Calculated properties

r²SCAN run on hexagonal LaNiZn4 in P-6m2 finished: mass density = 7.49 g/cm3, energy above the lowest-energy combination of other phases = 13 meV per atom, E_coh per atom = 2.75 eV per atom, density of states at the Fermi level = 0.54 per eV per atom
r²SCAN run on Tl2MnGeTe4 in I-42m finished: mass density = 6.75 g/cm3, E_coh per atom = 2.90 eV per atom
r²SCAN run on half-Heusler VFeSb finished: mass density = 7.56 g/cm3, energy above the lowest-energy combination of other phases = 65 meV per atom, E_coh per atom = 4.07 eV per atom, density of states at the Fermi level = 0.22 per eV per atom
r²SCAN run on monoclinic Ta5Mo11 in Pm finished: mass density = 12.50 g/cm3, energy above the lowest-energy combination of other phases = 48 meV per atom, E_coh per atom = 6.48 eV per atom, density of states at the Fermi level = 0.44 per eV per atom
r²SCAN run on orthorhombic Tm7IrS5 in Cmc21 finished: mass density = 9.25 g/cm3, energy above the lowest-energy combination of other phases = 3 meV per atom, density of states at the Fermi level = 0.39 per eV per atom
r²SCAN run on RbDyHgTe3 in Cmcm finished: mass density = 6.38 g/cm3, energy above the lowest-energy combination of other phases = 3 meV per atom
r²SCAN run on monoclinic BaWTeO5F2 in P21/c finished: mass density = 6.17 g/cm3, energy above the lowest-energy combination of other phases = -13 meV per atom, E_coh per atom = 5.34 eV per atom
r²SCAN+rVV10 run on monoclinic ZnBe2Te3 in Cc finished: mass density = 5.34 g/cm3, energy above the lowest-energy combination of other phases = 9 meV per atom, E_coh per atom = 3.30 eV per atom
r²SCAN run on orthorhombic HfTa5Nb6 in Immm finished: mass density = 12.38 g/cm3, energy above the lowest-energy combination of other phases = 35 meV per atom, E_coh per atom = 7.03 eV per atom, density of states at the Fermi level = 1.39 per eV per atom
r²SCAN+rVV10 run on tetragonal Pt3TlAs in P4/nmm finished: mass density = 15.68 g/cm3, energy above the lowest-energy combination of other phases = 157 meV per atom, E_coh per atom = 4.88 eV per atom, density of states at the Fermi level = 0.50 per eV per atom
r²SCAN run on BaPdP2O7 in P-1 finished: mass density = 4.34 g/cm3, energy above the lowest-energy combination of other phases = 105 meV per atom, E_coh per atom = 5.25 eV per atom
r²SCAN run on trigonal Sr9Sn3O2 in P-3m1 finished: mass density = 4.57 g/cm3, energy above the lowest-energy combination of other phases = 49 meV per atom, E_coh per atom = 3.58 eV per atom
r²SCAN run on monoclinic CoAlSi in P21/m finished: mass density = 4.70 g/cm3, energy above the lowest-energy combination of other phases = 65 meV per atom, density of states at the Fermi level = 0.49 per eV per atom
r²SCAN run on monoclinic Cu2GaAlSe2S2 in C2 finished: mass density = 4.62 g/cm3, energy above the lowest-energy combination of other phases = 30 meV per atom, E_coh per atom = 3.89 eV per atom
r²SCANh run on triclinic Ca7Pd8ScTe8O48 in P1 finished: mass density = 5.42 g/cm3, energy above the lowest-energy combination of other phases = 15 meV per atom
r²SCAN run on tetragonal Na2ZnSiSe4 in I-4 finished: mass density = 3.69 g/cm3, energy above the lowest-energy combination of other phases = 21 meV per atom, E_coh per atom = 3.26 eV per atom